Q: What does HSE06 give for a F–N defect pair (F_i–N_O) in low quartz (silicon dioxide) (remark: N_O–F_i can rearrange into a lower defect)?
A: The magnetic moment (q = +1) is 1 Bohr magnetons, the magnetic moment (q = 0) is 0 Bohr magnetons, the magnetic moment (q = -1) is 1 Bohr magnetons and the magnetic moment (q = -2) is 0 Bohr magnetons.

Q: What does HSE06 give for a vacancy–Zr defect pair (Vac_Hf–Zr_Hf) in o-hafnium dioxide in Pca2_1 (remark: Zr_Hf–v_Hf(0) has rearranged away from the named sites; the host may rearrange around Zr_Hf–v_Hf(0); Zr_Hf–v_Hf can rearrange into a lower defect)?
A: The magnetic moment (q = 0) is 0 Bohr magnetons.

Q: What does HSE06 give for a Ge–Al defect pair (Ge_C–Al_C) in cubic carbon (C) in Fd-3m?
A: The magnetic moment (q = +1) is 0 Bohr magnetons, the magnetic moment (q = 0) is 1 Bohr magnetons and the magnetic moment (q = -1) is 0 Bohr magnetons.

Q: What does HSE06 give for B on C's site next to B on Si's site in 3C-SiC in F-43m?
A: The magnetic moment (q = +1) is 1 Bohr magnetons, the magnetic moment (q = 0) is 0 Bohr magnetons, the magnetic moment (q = -1) is 1 Bohr magnetons and the magnetic moment (q = -2) is 0 Bohr magnetons.

Q: What does HSE06 give for an O–C defect pair (O_N–C_Si) in beta-silicon nitride (remark: C_Si–O_N(-7) can rearrange into a lower defect; the host may rearrange around C_Si–O_N(-7); C_Si–O_N(-7) may not be converged; some electrons of C_Si–O_N(-7) may be the host's own)?
A: The magnetic moment (q = -7) is 0 Bohr magnetons.

Task: estimate the HSE06 result for a N–Ga defect pair (N_Si–Ga_Si) in diamond cubic silicon in Fd-3m.
Answer: magnetic moment (q = 0) 0 Bohr magnetons

Q: What does HSE06 give for an O–Ge defect pair (O_N–Ge_Ga) in wurtzite gallium(III) nitride in P6_3mc?
A: The magnetic moment (q = +2) is 0 Bohr magnetons and the magnetic moment (q = 0) is 0 Bohr magnetons.

Task: estimate the HSE06 result for O on F's site next to a vacancy of F in CaF2 in Fm-3m.
Answer: magnetic moment (q = +1) 1 Bohr magnetons, magnetic moment (q = 0) 0 Bohr magnetons, magnetic moment (q = -1) 1 Bohr magnetons and magnetic moment (q = -2) 0 Bohr magnetons